gaseous Fe(CO)4(PMe3)⁻, doublet, in loosely held pieces, anion of: tetracarbonyl(trimethylphosphine)iron by ωB97X-D3(BJ) -> minimum Fe-C distance 1.773 angstrom, d(Fe–P) 5.054 angstrom